Calculated properties

Calculations on the reaction Al(N(CH3)2)Cl2* → Al(N(CH3)2)Cl* + Cl* on Al-terminated θ-CuAl2(001) with rev-vdW-DF2 (remark: this method missed its lab check) yield an E_TS − E_IS, with the adsorbed reactant as initial state of 0.31 eV and an apparent activation energy relative to the gas-phase reactant of -1.97 eV.

With DFT-HSE06, we obtain for the Pt interstitial in β-Si3N4 [P63/m] (lowest-energy configuration for each charge state) (remark: the supercell may bias an open shell's anisotropy; not checked against measurements) a ΔE^f (q = +1, E_F = E_v, hydrostatic, ΔV/V_0 = -1.5%) of 88 meV, a ΔE^f (q = +1, E_F = E_v, hydrostatic, ΔV/V_0 = +1.5%) of -83 meV, a ΔE_form (-2% biaxial strain, (001) plane, q = +1, E_F at VBM) of 247 meV, a ΔE_form (+2% biaxial strain, (001) plane, q = +1, E_F at VBM) of -188 meV, a formation enthalpy change of the defect in charge state +1 with uniaxial loading along [100] to -1% strain, preferred orientation, Fermi energy at the valence-band edge of -49 meV and a formation enthalpy change of the defect in charge state +1 with uniaxial loading along [100] to +1% strain, preferred orientation, Fermi energy at the valence-band edge of -102 meV.

With r²SCAN+rVV10, we obtain for a shorted capacitor of polar (Pca21) Hf0.5Zr0.5O2 (001) between IrAl(110) electrodes (8 cation planes thick, ordered alloy, CsCl-type IrAl strained to fit the film, abrupt single-domain model, polarization counted from cubic fluorite, at the interface that the polarization points away from) (remark: not checked against measurements) a N_contacts/A for Zr(film)–Ir(electrode) of 6.3 per nm², a d_min(Zr_film–Ir_electrode) of 2.99 angstrom, a mean separation of film Zr and electrode Ir atoms in contact across the interface of 3.29 angstrom, a N_contacts/A for Hf(film)–Ir(electrode) of 6.3 per nm², a d_min(Hf_film–Ir_electrode) of 3.00 angstrom and a mean separation of film Hf and electrode Ir atoms in contact across the interface of 3.33 angstrom.

With DD-r²SCAN + one-dimensional multiphonon theory with HSE06 coupling, we obtain for Ge replacing N in GaN (N↑ − N↓ equivalent to 1 μB at q = +4 and 2 μB at q = +3, higher-lying local minimum at q = +4) (remark: it has rearranged away from the named sites; one charge is never the lowest (negative U); the same atoms are lower as another defect; the spin is unsure; one vibration describes it poorly; the repulsion is overstated; such values missed their lab check badly, and real capture can be far faster) a direct NMP hole capture cross section, 300 K, charge state +3 of 4.2e-22 cm².

With LAK on r²SCAN geometries, we obtain for Si3Ge (P-4m2) with In on 4.17% of the Si sites (1.5×10²¹ cm⁻³) (ordered alloy, periodic array of neutral dopants, site beside 2 Si and 2 Ge, at the undoped r2SCAN lattice, site symmetry mm2, no spin-orbit coupling) (remark: not checked against measurements; another form is close in energy, and other methods may prefer it) a doping-induced valence band edge shift (aligned at the host cores) of 0.316 eV, a Bloch character retained by the valence band edge of 82 %, an In share of the VB edge of 10 %, an energy shift of the bottom of the conduction band on doping, with the cores of the host atoms lined up of 0.082 eV, an unfolded weight at the conduction band edge E_c of 97 % and a projection of the CBM state onto In of 2.4 %.

With r²SCAN ΔSCF on r²SCAN+rVV10 geometries, we obtain for an O atom (bonded to H and C, and to Ru of the surface) of intact adsorbed EtOH on uncovered (0001) face of ruthenium (adsorbed at a surface density of 0.99 × 10¹⁴ per cm²) (remark: not checked against measurements) a core-level O 1s binding-energy shift (relative to O bonded to H and C in gaseous EtOH, after adding the adsorbate-free surface's work function) of -0.83 eV, an initial-state part of the O 1s shift (relative to O bonded to H and C in gaseous EtOH, after adding the adsorbate-free surface's work function) of 2.53 eV and a final-state (screening) part of the O 1s shift (relative to O bonded to H and C in gaseous EtOH, after adding the adsorbate-free surface's work function) of -3.36 eV.

With DFT-r2SCAN, we obtain for an In atom (bonded to 6 O; 3.77 Å from the defect) at an O vacancy holding one H (charge +1; as H on metal; the missing O was bonded to 2 In and 2 Ga; nearest metals Ga at 1.8 Å, Ga at 2.0 Å, In at 2.3 Å, In at 2.4 Å and Ga at 3.4 Å) in amorphous In-Ga-Zn oxide (In:Ga:Zn = 4:1:1) (remark: such values missed their lab check, which had only other elements; a learned potential made the glass) a QCC C_Q for In-115 of -189 MHz and a η_Q of 0.46.

With r²SCAN+rVV10, we obtain for a free-standing (010) slab of nonpolar orthorhombic (Pbcn) Hf0.5Zr0.5O2 with 5 cation layers (hkl relative to a 4.9 Å × 5.7 Å × 5.2 Å cell, alternating Hf and Zr cation planes, unpassivated) (remark: the same calculation in HSE06 missed its lab check; the k-mesh can miss a band edge) an ionization energy from the bulk VBM at the surface with the higher vacuum level of 7.97 eV and an ionization energy (IE) from the bulk VBM to the lower of the two faces' vacuum levels of 7.74 eV.

With harmonic transition-state theory on optB88-vdW//rev-vdW-DF2, we obtain for the splitting of surface-bound AlH2(N(CH3)3) into surface-bound AlH2 and N(CH3)3 fragments on the (111) face of iridium (remark: the same calculation in rev-vdW-DF2 missed its lab check on barriers; a bond is so stretched that an adsorbate may be little more than its pieces) a common logarithm of the rate constant of the back reaction in s⁻¹ per site, at 300 °C and unit coverages of 4.2.

With ωB97M-V//ωB97X-D3(BJ), we obtain for the gas-phase dissociative ionization e⁻ + ZrCp(NMe2)3 → ZrCp(NMe2)2⁺ + NMe2 + 2 e⁻ (remark: not checked against measurements) a thermochemical threshold E_th(0 K) of 8.80 eV.

With transition-state theory with Eckart tunneling on PW6B95-D3(BJ)//ωB97X-D3(BJ), we obtain for the gas-phase abstraction Ru(cymene)(chd) + H → Ru(cyclo[CH2CHCHCHCHCH])(cymene) + H2 (chd: 1,3-cyclohexadiene, cymene: p-cymene) (remark: not checked against measurements) a log10 of the high-pressure-limit rate constant (cm³ molecule⁻¹ s⁻¹) at 100 °C of -11.7, a log10 of the high-pressure-limit rate constant (cm³ molecule⁻¹ s⁻¹) at 200 °C of -11.6, a log10 of the high-pressure-limit rate constant (cm³ molecule⁻¹ s⁻¹) at 300 °C of -11.4 and a log10 of the high-pressure-limit rate constant (cm³ molecule⁻¹ s⁻¹) at 400 °C of -11.3.

Calculations on silver cluster (n = 5) on a bare alpha-phase Al2O3(0001) substrate (most favorable adsorption geometry found, cluster unreacted with the surface) with r²SCAN+rVV10 (remark: this method missed its lab check; the flat form isn't level) yield a −E_form per atom of the adsorbed cluster, relative to isolated adatoms (positive = stable) of 1.19 eV, an energy to remove one atom from the cluster as an isolated adatom of 1.26 eV, an E_form per atom (vs. bulk metal) of 1.10 eV, a cohesive energy per atom of the adsorbed cluster, including its bonding to the surface, vs. free atoms (positive = bound) of 2.08 eV and a dissociation energy into adsorbed 3-atom and 2-atom clusters of 1.33 eV.

Calculations on the recoil ejection of As from the surface of uncovered GaAs(110) substrate (kick 25° from the outward normal at a random open azimuth to the As atom, which has 3 As-Ga bonds to the surface and is outermost, 1.35 nm² cell at 0 K, one trajectory after a recoil of 9.215 eV) with r²SCAN molecular dynamics yield a sphere-integrated magnetic moment on the As after 123.11 fs of 1.12 μB, a sphere-integrated magnetic moment on the As after 159.6 fs of 1.23 μB and a sphere-integrated magnetic moment on the As after 194.37 fs of 1.26 μB.

Calculations on an O atom (bonded to 2 In and 1 Zn at 1.94 to 2.20 Å) in amorphous In-Ga-Zn-O (In:Ga:Zn = 5:1:6) (pristine structure from quench run 1) with HSE06 on r²SCAN geometries (remark: such values missed their lab check; a learned potential made the glass; the sign means little, as η is near 1) yield a ¹⁷O QCC (C_Q) of -3.70 MHz.

With ωB97M-V//ωB97X-D3(BJ), we obtain for the gas-phase dissociation GaH(OtBu)⁻ → GaH⁻ + OtBu (remark: not checked against measurements) a D(0 K) of 3.83 eV.

Calculations on an O atom (bonded to 2 In, 1 Ga and 1 Zn at 1.96 to 2.18 Å) in a-InGaZnO4 (pristine structure from quench run 7) with LAK on r²SCAN geometries (remark: such values missed their lab check; a learned potential made the glass) yield a ¹⁷O QCC (C_Q) of -2.11 MHz.

Calculations on the gas-phase dissociative electron attachment e⁻ + SiMe3I → SiMe3⁻ + I with PBE0-D3(BJ)//ωB97X-D3(BJ) (remark: not checked against measurements) yield a thermochemical threshold E_th(0 K) of 2.77 eV.

With ωB97M-V//ωB97X-D3(BJ), we obtain for the gas-phase reaction WF6 + HOSiH2OSiH2OH → W(OSiH2OSiH2OH)F5 + HF (second reactant: a molecular model of a pair of neighbouring silanols; surface modeled: silica) (remark: not checked against measurements) a ΔH of reaction at 298 K of -19.5 kJ/mol, a reaction free energy ΔG at 100 °C and 1 bar of -13.0 kJ/mol, a reaction free energy ΔG at 200 °C and 1 bar of -10.4 kJ/mol, a reaction free energy ΔG at 300 °C and 1 bar of -7.7 kJ/mol and a reaction free energy ΔG at 400 °C and 1 bar of -5.0 kJ/mol.

With r²SCAN-D4//ωB97X-D3(BJ), we obtain for the gas-phase dissociation Ir(iPr-amd) → Ir + iPr-amd (iPr-amd: N,N'-diisopropylacetamidinato) (remark: not checked against measurements; includes a large, rough spin-orbit shift) a bond strength (BDE, 0 K) of 3.20 eV.

Calculations on the electron-induced cleavage of a free Si(SiCl3)Cl2 molecule into neutral SiCl2, the SiCl3⁺ fragment ion and 2 outgoing electrons with PBE0-D3(BJ)//ωB97X-D3(BJ) (remark: not checked against measurements) yield a thermochemical threshold E_th(0 K) of 9.64 eV.

With PBE0-D3(BJ)//ωB97X-D3(BJ), we obtain for the gas-phase dissociation CrO2H(OiPr) → CrO2(OiPr) + H (remark: not checked against measurements; the double hybrid and the other functionals disagree) a bond strength (BDE, 0 K) of 2.12 eV.

With LAK on r²SCAN geometries, we obtain for an In atom (neighbours O at 2.11, 2.13, 2.14, 2.19 and 2.27 Å; nearest metal In at 3.12 Å; 5.43 Å from the defect) at an O vacancy holding one H (charge 0; as H on metal; the missing O was bonded to 4 In; nearest metals In at 1.9 Å, In at 2.3 Å, Zn at 2.6 Å, In at 2.8 Å and In at 2.9 Å) in amorphous In-Ga-Zn oxide (In:Ga:Zn = 10:1:1) (remark: a learned potential made the glass; it may ionize in a larger cell; this form is never the stable one in HSE06) a local s spin magnetization inside the PAW sphere of 0.002 electrons, an on-site p spin magnetisation within the PAW radius of -0.001 electrons and a d-orbital spin population in the atom's PAW sphere of 0.000 electrons.

Calculations on N in place of O at the 180° domain wall on (110) in polar orthorhombic (Pca21) Hf0.5Zr0.5O2 (with the tetragonal pattern reversed and the polar layers in register, cations ordered in planes that alternate along c, charge -1, defect at (0.25, 0.75, 0.25) of the non-polar parent's cell, 3-fold O site, one defect per 74 Å² of wall) with r²SCAN+rVV10 yield a shortest N bond length at the most stable site at the domain wall of 2.01 angstrom, an AIM charge of N (Bader partitioning) at its optimal site at the domain wall of -1.69 e, a shortest bond distance around N in the more stable domain of 2.01 angstrom and an AIM charge of N (Bader partitioning) in the domain of lowest energy of -1.69 e.

Calculations on aqueous Si–Br bond breaking by H2O with HF as promoter in SiH(SiH3)2–Br (cluster model for Si following halogen-based etching) (microsolvated by 3 extra waters, 1 mol/L etchant, associative route) with ωB97M-V/C-PCM//B3LYP-D4 (remark: this method missed its lab check) yield a ΔG_RC relative to isolated reactants (T = 25 °C) of 32.4 kJ/mol, a G_rel of the intermediate (adduct, 25 °C, separated reactants as reference) of 21.4 kJ/mol, a G(TS2) − ΣG(isolated reactants) for Si–Br bond breaking with 2 H transfers at 25 °C of 27.8 kJ/mol and a Gibbs energy ΔG of the post-reactive complex relative to the reactants at infinite separation (25 °C) of 15.0 kJ/mol.

With HSE06-D3(BJ)//r²SCAN+rVV10, we obtain for the reaction O-H* + Hf(NEtMe)4 → O-Hf(NEtMe)3* + HNEtMe (first ligand exchange) on hydroxylated monoclinic ZrO2(-111), with 4.5 bridging OH per nm² (1.33 nm² cell) (remark: r2SCAN+rVV10 missed its lab check on barriers) an overall kinetic barrier for reaction and desorption (largest cumulative climb between any state and a later one) of 0.44 eV.

With r²SCAN-D4/SMD//B3LYP-D4, we obtain for the aqueous cleavage of the Si-P bond of SiH2(OH)-PH2 (a cluster model of phosphorus-doped silicon) by HF2⁻ (microsolvated by 3 extra waters, 1 mol/L etchant, associative route) (remark: this method missed its lab check; the change with temperature is unreliable; rough, as its top isn't a saddle) a log10 of the Eyring rate constant per bond (s⁻¹) at 80 °C and 1 M etchant of 5.1.

With rev-vdW-DF2, we obtain for the elementary step RhCl(CO)2* → Rh(CO)2* + Cl* on H-covered Rh(111) with 6.0 preadsorbed H atoms per nm² (periodic surface cell of 1.01 square nanometres) (remark: this method missed its lab check on clean surfaces' barriers) an E_TS − E_IS, with the adsorbed reactant as initial state of 0.03 eV, an apparent activation energy relative to the gas-phase reactant of -3.34 eV and a change in apparent activation energy relative to the clean surface, both measured from the gas phase of 0.00 eV.

With DFT-r2SCAN, we obtain for an O atom (bonded to 4 Zn; 3.98 Å from the defect) at an O vacancy holding two H (charge +2; as one H on metal and a hydroxyl; the missing O was bonded to 3 In; nearest metals In at 2.1 Å, In at 2.2 Å, In at 2.9 Å, Zn at 3.5 Å and In at 3.6 Å) in amorphous In-Zn oxide (In:Zn = 1:5) (remark: not checked against measurements; a learned potential made the glass; without the cell's charged background, about 0.2 eV higher per unit of positive charge; with the core hole its sign may differ) an initial-state oxygen 1s core-electron binding energy minus its mean value in the film without defects of 0.08 eV and an initial-state O 1s core-level binding energy shift relative to the same atom in the defect-free structure of 0.10 eV.

With r²SCAN+rVV10, we obtain for the reaction Si-CH3 + H2 → Si-H + CH4 of one molecule with one Si-CH3 bond in carbon-doped oxide (SiCOH) with one CH3 per Si (amorphous Si22C22O33H66 model) (at one 1.85 Å bond picked for a low product, with the attacked Si bonded to 3 O and 1 C, and the leaving C to 3 H and 1 Si at angles of 110°, 110° and 113° to the bond, with the molecule beside it, before it reacts) (remark: the glass is a bond-switching model) a d(Si–C) between the attacked and leaving atoms of 1.85 angstrom, a d(Si–H) between the attacked atom and the attacking atom from the molecule of 3.21 angstrom, a distance between the attacking H of the molecule and the transferred H of 0.74 angstrom and a d(C_leaving–H_transferred) of 3.11 angstrom.

With B3LYP-D4/C-PCM, we obtain for the first intermediate in the aqueous cleavage of the Ge-Ge bond of GeH(OH)2-GeH3 (a cluster model of germanium) by OH⁻ (3 further explicit waters, etchant at 1 mol/L, associative path; at this point: adduct) an interatomic distance r(Ge-Ge) for the bond to the departing group of 2.440 angstrom.

With CCSD(T)//ωB97X-D3(BJ), we obtain for the gas-phase dissociative electron attachment e⁻ + SiH2(SiMe3) → SiH2⁻ + SiMe3 (remark: not checked against measurements) a thermochemical threshold E_th(0 K) of 1.46 eV.

Calculations on 4L MoSe2 with the stacking sequence AbA-CaC-AcA-CaC (stacking sequence read from the bottom up, capital letters denote anions) with HSE06 on r²SCAN+rVV10 geometries (remark: not checked against measurements) yield a V_2 − V_1 (mean electrostatic potential at each layer's atoms, layers numbered from the bottom) of 53.0 mV, a V_3 − V_2 (mean electrostatic potential at each layer's atoms, layers numbered from the bottom) of 0.3 mV and a V_4 − V_3 (mean electrostatic potential at each layer's atoms, layers numbered from the bottom) of -7.5 mV.